{"compound": "Ru", "space_group": "P63/mmc", "system": "self-supporting film (orientation (10-10), thickness 0.7 nm), 6 atomic layers, both faces Ru-terminated and cut 0.78 Å above the next layer, with 8.7 H atoms/nm² adsorbed in an ordered layer on the top face", "method": "DFT-r2SCAN", "remark": "magnetic here, unlike the bulk, perhaps spuriously; functionals differ widely on its moments", "largest atomic moment, m_max [Bohr magnetons]": 0.34, "lowest site magnetic moment (largest moment taken as positive) [Bohr magnetons]": -0.02, "Σμ_i over all atoms in the 7-atom cell [Bohr magnetons]": 0.55}